Simulation summary

At the HSEsol level, Au2Bi2CsK3 [Pm] shows a theoretical band gap of 1.2 eV.
At the r²SCAN+SOC level, Mo2P4TaW [Fmm2] shows a formation energy of -0.7 eV per atom.
At the r2SCAN meta-GGA level, Li2TiTeO6 [R3] shows a formation energy of -2.2 eV per atom.
At the PET-OMat-S+D3(BJ) (machine-learned potential) level, In2Ga2TeSe5 [Cm] shows a volume of 27 Å³ per atom.
At the MACE-MPA-0 (machine-learned potential) level, LaMg2O6Ta [C2/m] shows a formation energy of -3.0 eV per atom.
According to HSE06+D3, B2Cl3I3 [Pm] (at p = 1.5 GPa) has a theoretical band gap of 3.8 eV.
At the r²SCAN+SOC level, Mo6Ta2TiZr [Amm2] shows a density of states within about 0.2 eV of the Fermi level of 0.834 states/eV per atom.
At the r2SCAN meta-GGA level, Cu3Sn [P6_3/mmc] (-1.5% (11-20) biaxial strain) shows a strain normal to the (11-20) plane of 1.998 %.
According to r²SCAN+rVV10, FeLaO6Ra2 [Fm-3m] (remark: not the ground state) has a net magnetic moment of 0.3 μB per atom.
According to DFT (PBEsol), NbCoSi [P-62m] has an elastic constant C44 of 152.7 GPa, a Poisson's ratio (Hill average) of 0.279, a longitudinal speed of sound in a polycrystal of 7.186 km/s, a transverse speed of sound in a polycrystal of 3.981 km/s and an elastic Debye temperature of 560.0 K.
According to WC, BaBi2ZrO6 [R-3] (at 3 GPa) has a volume of 17 Å³ per atom.
At the DFT (PBEsol) level, GeMg4O8Zn2 [I4/mmm] shows a bulk modulus of 150 GPa.
At the DFT-LDA level, Al3As3GaP [R3m] (remark: doubtful: it includes the strain energy of another functional's geometry) shows a formation energy of -0.5 eV per atom.
At the r2SCAN meta-GGA level, Au5Mo [C2/m] shows a volume of 17 Å³ per atom.
According to Stillinger-Weber (force field), Cd2HgSSe3Zn [Cm] has a volume of 26 Å³ per atom.
At the rVV10+SOC level, MgTlAsCl6 [P312] shows an elastic constant C13 of 17.71 GPa, an elastic constant C33 of 19.01 GPa, an elastic constant C44 of 10.59 GPa, a Poisson's ratio (Hill average) of 0.340, a longitudinal speed of sound in a polycrystal of 3.124 km/s and a transverse speed of sound in a polycrystal of 1.540 km/s.
According to HSE06 hybrid DFT, ZrCuGe [P4/nmm] (remark: doubtful: it includes the strain energy of another functional's geometry) has a formation energy of -0.7 eV per atom.
At the PET-OMat-S (machine-learned potential) level, B7N6As [R3m] (remark: doubtful: the cell is unstable against strain in DFT) shows a bulk modulus of 139 GPa.
According to HSE06 hybrid DFT, Al2BAs3 [P3m1] (+1% biaxial strain in the (0001) plane) has a theoretical band gap of 1.1 eV.
At the DFT-LDA level, Hg4Se4TeZn [I-4m2] shows a volume of 28 Å³ per atom.
According to MACE-MPA-0 (machine-learned potential), Au4HfMn [P4/mmm] has an elastic constant C44 of 54.07 GPa and a Poisson's ratio (Hill average) of 0.368.
At the r2SCAN meta-GGA level, Hf3Nb5Ru4 [I4/mmm] shows a density of states within about 0.4 eV of the Fermi level of 0.710 states/eV per atom, a highest zone-centre vibration of the computed cell of 220.4 cm⁻¹ and an energy of mixing from Hf2Ru and Nb2Ru in the P4/mmm structure of 37.53 meV/atom.
According to rVV10, Se4Sn2TaTe2 [C2/m] (+1% (001) biaxial strain) has a volume of 29 Å³ per atom.
According to HSE06 hybrid DFT, Ag2CuAsS4 [I-4] has a mean electron effective mass of 0.19 electron masses.
According to r2SCAN meta-GGA, Al5C3N [P6_3mc] (+2% (0001) biaxial strain) has a strain normal to the (0001) plane of -0.613 %.
At the rVV10 level, CaMn2O8 [P-3m1] (remark: doubtful) shows a hole mass (harmonic mean over directions) of 2.690 m_e.
According to r2SCAN meta-GGA, Au2GaInO4 [Pnnm] (remark: without LO-TO splitting) has a highest zone-center phonon frequency of 693 cm⁻¹.
According to r2SCAN meta-GGA, C2V2Zr [Immm] has a volume of 12 Å³ per atom.
According to DFT-LDA, Zr2RuZn [P4/mmm] (remark: doubtful) has a mean Fermi velocity of 3.491 10⁵ m/s.
At the optPBE-vdW level, NbRu6Si4W [I4/mmm] (at p = 2 GPa) shows a volume of 14 Å³ per atom.
At the DFT (PBEsol) level, NbPd4 [I4/m] shows a formation energy of -0.4 eV per atom.
At the DFT-LDA level, AlAs4BIn2 [Amm2] (+0.75% (001) biaxial strain) shows an energy relative to the unstrained cell of 0.759 meV/atom and a mean in-plane stress, positive in tension of 0.757 GPa.